Simulation summary

Task: estimate the hybrid DFT (HSE06) result for Sc4CN (space group P2/m).
Answer: DOS within ~0.2 eV of EF 0.507 states/eV per atom